Formula  Space group  Method  Average nearest-neighbor distance around Hf (CN = 7) [Å]
triclinic Hf₃O₈Zr  P1, #1  DFT (PBEsol)  2.142
monoclinic hafnium titanate  P2₁, #4  DFT (PBE)  2.134
m-hafnium dioxide  -  DFT (PBE)  2.153